CoAl$_{2}$F$_{9}$ (#12) was studied in r2SCAN+U, where its ρ equals 3.18 g/cm³.

CsK2GaBr4 (Cmcm) was studied in r2SCAN+rVV10, where its energy above the hull (EAH) equals 129 meV per atom, its E$_{coh}$ per atom equals 3.01 eV per atom and its ρ equals 3.33 g/cm³.

Within r²SCAN, Nb$_{2}$Mn$_{4}$Ga$_{3}$C$_{3}$ (#15) is found to have a mean Bader charge on niobium atoms of 1.44 e, a mean Bader charge on manganese atoms of 0.80 e, a mean Bader charge on gallium atoms of -0.45 e and a mean Bader charge on carbon atoms of -1.57 e.

Within r2SCAN+rVV10, BaCuTe$_{2}$Se$_{4}$ (#121) is found to have a reflectivity for light of wavelength 450 nm of 30 %, a reflectivity for light of wavelength 550 nm of 32 %, a reflectivity for light of wavelength 633 nm of 38 % and a reflectivity for light of wavelength 650 nm of 39 %.